First-principles data

compound  space group  case  functional  remark  result  expt.
ordered HgSe0.75S0.25  #215  -  DFT-PBEsol  -  ρ_calc 7.910 g/cm³; ⟨dNN⟩ 2.600 Å; unit-cell parameter a 6.081 Å; average bond length from Se to its 4 closest atoms 2.656 Å; average bond length from S to its 4 closest atoms 2.567 Å  -
PdIrGe  #129  -  DFT-r2SCAN  -  ρ_calc 13.05 g/cm³; ⟨dNN⟩ 2.411 Å; unit-cell parameter a 3.893 Å; c-axis length 6.236 Å; average of the 8 shortest interatomic distances from the Ir site 2.609 Å  -
CdY2O4  #63  -  DFT-r2SCAN  -  ρ_calc 6.035 g/cm³; ⟨dNN⟩ 2.246 Å; unit-cell parameter a 3.284 Å; lattice parameter b 10.85 Å; c-axis length 10.94 Å; average of the 2 shortest interatomic distances from the Cd site 2.265 Å  -
FrLi3S2  #164  -  DFT-r2SCAN  -  ρ_calc 2.529 g/cm³; ⟨dNN⟩ 2.510 Å; unit-cell parameter a 5.960 Å; c-axis length 6.573 Å; average of the 2 shortest interatomic distances from the Li site 2.228 Å  -
CaRuN  #131  -  DFT-r2SCAN  -  ρ_calc 5.449 g/cm³; ⟨dNN⟩ 2.090 Å; unit-cell parameter a 3.754 Å; c-axis length 6.711 Å; average of the 2 shortest interatomic distances from the Ru site 1.877 Å  -
LaAuSi  #51  -  DFT-r2SCAN  -  ρ_calc 8.587 g/cm³; ⟨dNN⟩ 2.693 Å; unit-cell parameter a 4.309 Å; lattice parameter b 4.205 Å; c-axis length 7.768 Å; average of the 14 shortest interatomic distances from the La site 3.427 Å  -
Mg2Zn2CdS5  Cm  -  DFT-r2SCAN  -  ρ_calc 3.433 g/cm³; ⟨dNN⟩ 2.386 Å; unit-cell parameter a 20.63 Å; lattice parameter b 3.944 Å; c-axis length 5.584 Å; β (conventional cell) 105.7 deg  -
magnesium germanium phosphide (MgGeP2)  #33  -  DFT-r2SCAN  -  ρ_calc 2.979 g/cm³; ⟨dNN⟩ 2.372 Å; unit-cell parameter a 6.743 Å; lattice parameter b 8.110 Å; c-axis length 6.477 Å; average of the 4 shortest interatomic distances from the P site 2.437 Å  MgGeP2 (sphalerite, F-43m): density = 2.92 g/cm³ (298 K, X-ray)
InFeVBr6  P312  -  DFT-r2SCAN  not the ground state  ρ_calc 4.363 g/cm³; ⟨dNN⟩ 2.653 Å; unit-cell parameter a 6.722 Å; c-axis length 6.818 Å; average of the 6 shortest interatomic distances from the Fe site 2.598 Å  -
YRu2P2  #139  -  DFT-r2SCAN  -  ρ_calc 7.537 g/cm³; ⟨dNN⟩ 2.490 Å; unit-cell parameter a 4.032 Å; c-axis length 9.568 Å; average of the 16 shortest interatomic distances from the Y site 3.112 Å  -
NaCuAl2O4  #166  superlattice with a 2 + 2 repeat  DFT-r2SCAN  -  ρ_calc 4.574 g/cm³; ⟨dNN⟩ 2.021 Å; unit-cell parameter a 2.834 Å; c-axis length 64.03 Å; average bond length from Na to its 6 closest atoms 2.315 Å; average bond length from Cu to its 6 closest atoms 2.364 Å  -
cubic MnZrF6  Fm-3m  -0.5% biaxial strain in the (001) plane  DFT-HSE06  -  ρ_calc 3.098 g/cm³; ⟨dNN⟩ 2.018 Å; shortest F nearest-neighbour distance 2.005 Å; maximum first-shell F–neighbour separation r_max 2.126 Å; strain along the (001) plane normal 0.174 %  unstrained MnZrF6 (cubic, ordered ReO3 type, Fm-3m): density = 3.177 g/cm³ (X-ray density)
bismuth niobate (BiNbO4)  #60  -  DFT-r2SCAN  -  ρ_calc 7.143 g/cm³; ⟨dNN⟩ 1.988 Å; unit-cell parameter a 5.196 Å; lattice parameter b 12.68 Å; c-axis length 5.166 Å; average of the 4 shortest interatomic distances from the Nb site 1.931 Å  BiNbO4 (phase not stated): density = 7.297 g/cm³ (from XRD lattice parameters)
InAl2GaAs2Sb2  Pm  -  DFT-r2SCAN  -  ρ_calc 4.804 g/cm³; ⟨dNN⟩ 2.538 Å; unit-cell parameter a 6.981 Å; lattice parameter b 4.259 Å; c-axis length 7.346 Å; β (conventional cell) 90.06 deg  -
Rb2AsAgCl6  Fm-3m  -  DFT-HSE06  -  ρ_calc 3.354 g/cm³; ⟨dNN⟩ 2.746 Å; unit-cell parameter a 10.39 Å; average of the 6 shortest interatomic distances from the As site 2.486 Å  -
K3LiO2  Pn-3m  -  DFT-HSE06  -  ρ_calc 2.227 g/cm³; ⟨dNN⟩ 2.664 Å; unit-cell parameter a 6.153 Å; average bond length from Li to its 4 closest atoms 2.664 Å; average bond length from K to its 4 closest atoms 2.664 Å  -
Au2AgAl  #123  -  DFT-r2SCAN  -  ρ_calc 13.16 g/cm³; ⟨dNN⟩ 2.739 Å; unit-cell parameter a 3.110 Å; c-axis length 6.900 Å; average of the 12 shortest interatomic distances from the Al site 2.822 Å  -
Ba2PoTe  #123  -  DFT-r2SCAN  -  ρ_calc 5.586 g/cm³; ⟨dNN⟩ 3.568 Å; average bond length from Po to its 6 closest atoms 3.568 Å; average bond length from Te to its 6 closest atoms 3.568 Å  -
LaYRu2Co2B4  #21  -  DFT-r2SCAN  -  ρ_calc 7.053 g/cm³; ⟨dNN⟩ 2.255 Å; unit-cell parameter a 5.331 Å; lattice parameter b 9.784 Å; c-axis length 5.335 Å; average bond length from La to its 18 closest atoms 3.126 Å  -
Ca2MoInN  #123  -  DFT-r2SCAN  -  ρ_calc 4.994 g/cm³; ⟨dNN⟩ 2.455 Å; unit-cell parameter a 4.998 Å; c-axis length 4.060 Å; average of the 2 shortest interatomic distances from the Mo site 2.030 Å  -
Tl2In3Cl2Br3  #8  -  DFT-r2SCAN  -  ρ_calc 5.038 g/cm³; ⟨dNN⟩ 3.227 Å; unit-cell parameter a 15.38 Å; lattice parameter b 4.655 Å; c-axis length 11.22 Å; β (conventional cell) 119.1 deg  -
BeLi2Cl4  I-42m  -  DFT-r2SCAN  -  ρ_calc 1.803 g/cm³; ⟨dNN⟩ 2.131 Å; unit-cell parameter a 5.647 Å; c-axis length 9.513 Å; mean first-shell distance at the Cl site 2.032 Å  -
Mn2FeAl  #123  -  DFT-PBEsol  -  ρ_calc 6.921 g/cm³; ⟨dNN⟩ 2.474 Å; unit-cell parameter a 3.884 Å; c-axis length 3.065 Å; average of the 12 shortest interatomic distances from the Al site 2.565 Å  -
Ba2SrPd6Sn3  #12  -  DFT-PBEsol  -  ρ_calc 7.653 g/cm³; ⟨dNN⟩ 2.805 Å; unit-cell parameter a 7.953 Å; lattice parameter b 13.80 Å; c-axis length 5.983 Å; β (conventional cell) 116.2 deg  -
Zn2Hg2SSe2Te  #25  -  DFT-r2SCAN  -  ρ_calc 6.681 g/cm³; ⟨dNN⟩ 2.500 Å; unit-cell parameter a 4.191 Å; lattice parameter b 8.382 Å; c-axis length 6.011 Å; average bond length from Hg to its 4 closest atoms 2.677 Å  -
Ag2GeTe2O  #36  -  DFT-r2SCAN  -  ρ_calc 5.899 g/cm³; ⟨dNN⟩ 2.392 Å; unit-cell parameter a 15.53 Å; lattice parameter b 8.330 Å; c-axis length 4.870 Å; average of the 4 shortest interatomic distances from the O site 2.264 Å  -
calcium metaantimonate (CaSb2O6)  #12  -  DFT-PBEsol  -  ρ_calc 4.985 g/cm³; ⟨dNN⟩ 1.990 Å; unit-cell parameter a 10.09 Å; lattice parameter b 3.935 Å; c-axis length 7.309 Å; β (conventional cell) 119.4 deg  -
TiCrNiAl  F-43m  -  DFT-r2SCAN  -  ρ_calc 5.503 g/cm³; ⟨dNN⟩ 2.630 Å; unit-cell parameter a 6.073 Å; average of the 8 shortest interatomic distances from the Cr site 2.630 Å  -
Li2SiTe3  #9  -  DFT-r2SCAN  -  ρ_calc 3.943 g/cm³; ⟨dNN⟩ 2.574 Å; unit-cell parameter a 7.444 Å; lattice parameter b 13.63 Å; c-axis length 7.248 Å; β (conventional cell) 103.4 deg  -
CsLuS2O8  P-3m1  -  DFT-r2SCAN  -  ρ_calc 3.832 g/cm³; ⟨dNN⟩ 1.679 Å; unit-cell parameter a 5.408 Å; c-axis length 8.555 Å; average of the 6 shortest interatomic distances from the Lu site 2.178 Å  -
beta-magnesium silicide  -  +2.4% uniaxial deformation along [001]  DFT-HSE06  -  ρ_calc 1.968 g/cm³; ⟨dNN⟩ 2.760 Å; shortest Mg nearest-neighbour distance 2.760 Å; maximum first-shell Mg–neighbour separation r_max 2.760 Å; average transverse strain -0.356 %  unstrained Mg2Si (Fm-3m): density = 1.95 g/cm³
WRh4  #87  -  DFT-r2SCAN  -  ρ_calc 14.06 g/cm³; ⟨dNN⟩ 2.678 Å; unit-cell parameter a 6.046 Å; c-axis length 3.847 Å; average of the 12 shortest interatomic distances from the W site 2.701 Å  -